Computed values

r²SCAN run on an extra Ca atom in amorphous Ta2O5, charge +2, mean over cells' lowest sites (remark: this method missed its lab check; a learned potential made the glass) finished: distance from Ca to its nearest atom = 2.30 Å
LAK on r2SCAN geometries run on amorphous In-Ga-Zn oxide (In:Ga:Zn = 1:1:4), O atom (of a hydroxyl; neighbours Zn at 2.00 Å (which has 4 O), In at 2.28 Å (5 O), In at 2.42 Å (3 O); H at 0.979 Å; 0.98 Å from the defect) at interstitial H (charge -1; as a hydroxyl; nearest metals Zn at 2.5 Å, Zn at 2.6 Å, In at 2.7 Å, In at 2.8 Å and Zn at 2.9 Å) (remark: such values missed their lab check; a learned potential made the glass; it may ionize in a larger cell; metals trap two of the electrons, and in HSE06 such forms are almost never as stable as charge +1) finished: quadrupole coupling C_Q of ¹⁷O = -5.87 MHz, field-gradient asymmetry η = 0.21
HSE run on HfZrO4 (HZO) (#7), carbon-vacancy pair (C_O–V_O), ordered phase of the alloy, minimum-energy defect configuration at each q (remark: not checked against measurements) finished: relaxation volume (charge +2, Fermi level at the valence band top) = 3.4 Å³, relaxation volume (charge +2, Fermi level at the conduction band bottom) = 6.8 Å³, slope of the formation energy with tensile biaxial strain in the (001) plane (charge +2, Fermi level at the valence band top) = -55 meV/%, slope of the formation energy with tensile strain under uniaxial stress along [100] (charge +2, Fermi level at the valence band top) = -7 meV/%
DD-r2SCAN run on CuAu-I ordered As2GaIn (#115), platinum on the gallium site (Pt_Ga), μ_tot(q = 0) = 1 μB, μ_tot(q = -1) = 0 μB (remark: such values missed their lab check) finished: relaxation energy (charge 0, from the geometry of charge -1) = 0.15 eV, Huang Rhys factor (charge 0, from the geometry of charge -1) = 16, effective phonon energy (charge 0, along the 0/-1 configuration coordinate) = 9 meV, relaxation energy (charge -1, from the geometry of charge 0) = 0.14 eV, Huang Rhys factor (charge -1, from the geometry of charge 0) = 15, effective phonon energy (charge -1, along the 0/-1 configuration coordinate) = 9 meV